Compound  Space group  Case  Functional  Remark  Result
wurtzite aluminum nitride  P6_3mc, #186  scandium-on-aluminum substitution adjacent to a calcium-on-aluminum substitution (Sc_{Al}–Ca_{Al}), charge 0, spin 1/2, about C1 symmetry, nucleus: N with 3 Al at 1.90 to 1.93 Å and 1 Ca at 2.23 Å, with the most spin  r2SCAN on HSE06 geometries  in a test radical the isotropic part was over 25% off the all-electron value  isotropic ¹⁴N hfcc 41.9 MHz; dipolar hyperfine coupling T of ¹⁴N (A∥ = A_iso + 2T) 33.4 MHz
amorphous mixed oxide of indium, gallium and zinc in the atomic proportions 5:1:6  -  O atom (of a hydroxyl; neighbours Zn at 2.11 Å (which has 5 O), In at 2.15 Å (5 O); H at 0.968 Å; 0.97 Å from the defect) at interstitial H (charge -1; as a hydroxyl; nearest metals In at 2.7 Å, Zn at 2.7 Å, Ga at 2.8 Å, Zn at 2.8 Å and Zn at 3.3 Å)  r2SCAN ΔSCF  a learned potential made the glass; it may ionize in a larger cell; metals trap two of the electrons, and in HSE06 such forms are almost never as stable as charge +1; without the cell's charged background, about 0.2 eV higher per unit of positive charge  ΔEB(O 1s) with respect to the pristine-film O average 0.04 eV
monoclinic ZrO2  P21/c  Ga on Zr's site next to interstitial F, charge -1, spin 1/2, about C1 symmetry, nucleus: F with 3 Zr at 2.15 to 2.68 Å and 3 O at 2.38 to 2.45 Å, part of the defect, 2.38 Å from the atom with the most spin  HSE06  this charge is never the stable one; in a test radical the isotropic part was over 25% off the all-electron value  principal fluorine-19 hyperfine coupling closest to zero -1.59 MHz; intermediate-magnitude principal value of the ¹⁹F hyperfine tensor -6.99 MHz; principal value of A(¹⁹F) with the largest magnitude -13.2 MHz; core-polarisation correction to a_iso(¹⁹F) -1.13 MHz
COH* → CO* + H* on η2-CuAl(001) (Al/Cu-terminated, axis convention b < c < a)  -  -  harmonic transition-state theory on rev-vdW-DF2  this method missed its lab check on barriers  log10 of the forward rate constant in s⁻¹ at 200 °C 6.8; log10 of the forward rate constant in s⁻¹ at 300 °C 7.9; log10 of the forward rate constant in s⁻¹ at 400 °C 8.7; common logarithm of the rate constant of the back reaction in s⁻¹ per site, at 300 °C and unit coverages -1.4
diamond-cubic Ge  Fd-3m  Ga on Ge's site next to S on Ge's site, at the measured lattice, charge +1, atom: Ga with 3 Ge at 2.42 Å and 1 S at 2.60 Å, part of the defect  HSE06 ΔSCF on r2SCAN geometries  such values missed their lab check, which had only other elements; one k-point can split like atoms by about 0.3 eV  Ga 2p BE shift referenced to the gallium-on-germanium defect with charge -1 1.07 eV
hexagonal lanthanum oxide  -  oxygen-site vacancy adjacent to a germanium-on-lanthanum substitution (V_{O}–Ge_{La}), charge 0, spin 1/2, on the O site with 4 La at a mean 2.39 Å, about Cs symmetry, nucleus: O with 5 La at 2.40 to 2.85 Å, 3.19 Å from the atom with the most spin  r2SCAN on HSE06 geometries  this charge is never the stable one  ¹⁷O NQCC 1.21 MHz; ∫(ρ↑ − ρ↓) dV over the atom's Voronoi cell 0.034 electrons
hydroxylated α-cristobalite SiO2(101) (single silanols, 4.9 OH/nm²)  -  band of the twist of CH2 bonded to two C (mixed with the rock of CH2 bonded to C and N; the lower in wavenumber of 2 such; one mode per cell) at the reacting site after the step O-H* + SiMe3(NC4H8) → O-SiMe2(NC4H8)* + CH4, 1.6 nm² cell  r2SCAN+rVV10  such values missed their lab check in r2SCAN+rVV10; the product may have lower forms  ν̃_harm 1215 cm^-1
otherwise clean (11-20)-oriented InN surface  -  reaction NH3(g) + C2H5* → NH2* + C2H6(g) (exchange with a surface group; the molecule's H atom bonds to the surface group's C atom, and the rest of the molecule stays on the surface) at a surface In atom, a neighbouring N bears H, 1.40 nm² cell  r2SCAN+rVV10  -  qB(reacting C, TS) -0.45 e; qB(reacting N, TS) -1.18 e; qB(reacting H, TS) 0.36 e